Computed values

orthorhombic AlNb₂Ni₂ (Cmmm, No. 65) by r²SCAN => mean net atomic charge of Nb from Bader analysis 0.74 e, mean net atomic charge of Ni from Bader analysis -1.02 e, mean net atomic charge of Al from Bader analysis 0.56 e
tetragonal AuBaMg (P4/nmm, No. 129) by r²SCAN => density of states at the Fermi level with spin-orbit coupling 0.75 per eV per atom
orthorhombic Hf₂Rh₃Ti (Immm, No. 71) by r²SCAN => bulk modulus 193 GPa
Ca2Pt4Al3Sn (P-4m2) by r²SCAN => ε_2 at 3 eV excluding the intraband (Drude) term 6.6, ε_2 at 5 eV excluding the intraband (Drude) term 6.3